{"formula": "silicon carbide (SiC)", "sg": "P6_3mc", "case": "decohesion between adjacent (11-20) planes, 4H polytype, interlayer spacing 1.54 Å at the cleavage plane, mixed Si/C termination on both faces", "xc": "DFT (r2SCAN)", "traction at a rigid opening displacement of 0.15 Å [GPa]": 31.9, "traction at a rigid opening displacement of 0.3 Å [GPa]": 49.1, "traction at a rigid opening displacement of 0.45 Å [GPa]": 56.7, "traction at a rigid opening displacement of 0.56 Å [GPa]": 58.1, "traction at a rigid opening displacement of 0.6 Å [GPa]": 57.9, "traction at a rigid opening displacement of 0.8 Å [GPa]": 53.8}
{"formula": "molybdenum (Mo)", "sg": "Im-3m", "case": "brittle cleavage along a (100) sheet of Mg solutes occupying Mo lattice sites, 2.52 Mg atoms/nm² (1 per 4 primitive surface cells), charge-neutral supercell, cleaved between atomic layers 1.58 Å apart", "xc": "DFT (r2SCAN)", "remark": "r2SCAN probably overstates the clean faces' magnetism", "traction at a rigid opening displacement of 0.25 Å [GPa]": 27.5, "traction at a rigid opening displacement of 0.45 Å [GPa]": 36.5, "traction at a rigid opening displacement of 0.61 Å [GPa]": 38.2, "traction at a rigid opening displacement of 0.65 Å [GPa]": 38.2, "traction at a rigid opening displacement of 0.9 Å [GPa]": 35.1, "traction at a rigid opening displacement of 1.4 Å [GPa]": 24.2}
{"formula": "cobalt disilicide (CoSi2)", "sg": "Fm-3m", "case": "brittle cleavage along a (111) sheet of Hf solutes occupying Co lattice sites, CaF2-type structure, Hf areal density 2.05 nm⁻² or 1 per 4 in-plane primitive cells, neutral supercell, cut between layers spaced 1.53 Å, Si outermost on both faces", "xc": "DFT (r2SCAN)", "traction at a rigid opening displacement of 0.25 Å [GPa]": 24.7, "traction at a rigid opening displacement of 0.45 Å [GPa]": 28.7, "traction at a rigid opening displacement of 0.65 Å [GPa]": 26.1, "traction at a rigid opening displacement of 0.9 Å [GPa]": 19.9, "traction at a rigid opening displacement of 1.4 Å [GPa]": 7.95, "traction at a rigid opening displacement of 2.2 Å [GPa]": 2.10}
{"formula": "ruthenium (Ru)", "sg": "P6_3/mmc", "case": "brittle cleavage along a (0001) sheet of Ta solutes occupying Ru lattice sites, Ta areal density 15.79 nm⁻², i.e. 1 per 2D primitive cell, uncharged cell, interlayer spacing 2.13 Å at the cut", "xc": "DFT (r2SCAN)", "remark": "may be of another magnetic state", "traction at a rigid opening displacement of 0.25 Å [GPa]": 29.2, "traction at a rigid opening displacement of 0.45 Å [GPa]": 37.7, "traction at a rigid opening displacement of 0.57 Å [GPa]": 38.8, "traction at a rigid opening displacement of 0.65 Å [GPa]": 38.5, "traction at a rigid opening displacement of 0.9 Å [GPa]": 34.1, "traction at a rigid opening displacement of 1.4 Å [GPa]": 21.3}
{"formula": "rhodium (Rh)", "sg": "Fm-3m", "case": "brittle cleavage along a (111) sheet of Sn solutes occupying Rh lattice sites, 4.0 Sn atoms/nm² (1 per 4 primitive surface cells), charge-neutral supercell, cleaved between atomic layers 2.19 Å apart", "xc": "DFT (r2SCAN)", "traction at a rigid opening displacement of 0.25 Å [GPa]": 25.8, "traction at a rigid opening displacement of 0.45 Å [GPa]": 30.0, "traction at a rigid opening displacement of 0.65 Å [GPa]": 28.0, "traction at a rigid opening displacement of 0.9 Å [GPa]": 22.8, "traction at a rigid opening displacement of 1.4 Å [GPa]": 12.7, "traction at a rigid opening displacement of 2.2 Å [GPa]": 4.20}